Simulation summary

WO3 (space group Pm-3m), neutral H interstitial, 32-atom cell
functional: r²SCAN
net μ$_{spin}$ per cell: 1 μB
maximum spin magnetic moment on a single atom: 0.383 μB

Ti$_5$S$_8$ (space group C2/m), substitutional N on the S site (site 2 of 3), 1 out of 16
functional: GFN1-xTB (tight binding)
remark: doubtful: it relaxed to a cell whose proportions differ from the given one's by over 8%
density of states N(E) averaged over approximately E$_F$ ± 0.4 eV: 1.380 states/eV per atom

CuBa$_2$O$_2$Cl (space group R$\bar{3}$m), neutral native O interstitial, 24-atom cell, chemical potentials of the pure elements
functional: PBE+D3
remark: doubtful: it includes the strain energy of another functional's geometry
defect formation energy: -0.74 eV

ordered Mg$_{0.75}$Zn$_{0.25}$S (space group Pm$\bar{3}$m), substitutional Al on the Zn site, 1 out of 4
functional: r²SCAN
remark: doubtful: it includes the strain energy of another functional's geometry
substitution energy E$_{sub}$: -0.62 eV